First-principles data

At the r2SCAN + harmonic transition-state theory level, a Si dangling bond (backed by three Si, a model of the Pb1 centre) near the interface of SiO₂ on a Si(001) substrate (model #2) (1.1 Å into the Si from interface 2, total charge -1, reaction: Si-H + H in a bond of the channel → bare Si + H2) (remark: one path at one site in one model; the bonds that change differ from those named; only H's modes are counted; no tunnelling; the same calculation in HSE06 missed its lab check) shows a forward kinetic isotope effect, kH/kD, at 125 °C of 3.0, a forward kinetic isotope effect, kH/kD, at 400 °C of 2.0, a deuterium kinetic isotope effect (kH/kD) for the backward reaction at 125 °C of 3.9 and a deuterium kinetic isotope effect (kH/kD) for the backward reaction at 400 °C of 2.7.
At the r2SCAN + harmonic transition-state theory level, a dangling bond of Si3≡C• type near the Al₂O₃/4H-SiC(0001) interface (1.0 Å into the 4H-SiC from interface 2, the C face, (000-1), of 4H-SiC against Al2O3, total charge +1, reaction: C-H → bare C + H in a nearby bond) (remark: one path at one site in one model; only H's modes are counted; no tunnelling; the same calculation in HSE06 missed its lab check) shows a forward kinetic isotope effect, kH/kD, at 125 °C of 3.8 and a forward kinetic isotope effect, kH/kD, at 400 °C of 2.3.